Calculated properties

compound, symmetry, system, functional, remark, strain normal to the (001) plane [%]
MgAuZn2Se4, I-42m, +2.4% biaxial strain in the (001) plane, r2SCAN meta-GGA, -, -3.136
tetragonal FrRb₂TaO₄, I-42m, -1% biaxial strain in the (001) plane, r2SCAN meta-GGA, -, 1.625
monoclinic BaHBrCl, Pm, -0.5% biaxial strain in the (001) plane, r2SCAN meta-GGA, doubtful: the cell may not be fully relaxed, 0.602
tetragonal CaZr₂Ir₂, I4/mmm, +1.5% biaxial strain in the (001) plane, r2SCAN meta-GGA, -, -1.607
tetragonal ordered Hf₁.₅Zr₀.₅Sn, P-4m2, -1.5% biaxial strain in the (001) plane, r2SCAN meta-GGA, -, 1.191
tetragonal Al₃As₂Sb, I-4m2, -3% biaxial strain in the (001) plane, r2SCAN meta-GGA, -, 2.805
tetragonal HfTiZnIn, P4mm, +2.4% biaxial strain in the (001) plane, r2SCAN meta-GGA, -, -3.644
tetragonal CdSiN₂, I-42d, +2.4% biaxial strain in the (001) plane, r2SCAN meta-GGA, -, -3.338